Calculated properties

## B1 MgO, N at the O position paired with a vacant Mg site, q = -1, S = 1, near-C2v point group
DD-PBE0 on HSE06 geometries results
net spin on all the Mg atoms: 0.07 electrons
net spin on all the N atoms: 1.68 electrons
net spin on all the O atoms: 0.26 electrons